- trigonal TiSi2C3 (P3m1): vdW-DF2 calculated electronic band gap 0.00 eV
- monoclinic ordered Si0.5Ge0.5 (Pm): GFN1-xTB (tight binding) V/N 23.1 Å³ per atom